DFT results

[HSE06] Ta2SrK2O7 (space group No. 139): calculated smallest valence-to-conduction band separation at the same k-point = 4.09 eV
[HSE06] NbLuO4 (space group No. 35): calculated smallest valence-to-conduction band separation at the same k-point = 4.76 eV
[HSE06] TlCuThSe3 (space group Cmcm): calculated smallest valence-to-conduction band separation at the same k-point = 2.42 eV
[HSE06] defect chalcopyrite HgGa2S4 (space group I-4): calculated smallest valence-to-conduction band separation at the same k-point = 2.70 eV; vs measured: smallest direct gap 2.84 eV (thiogallate, 300 K, optical)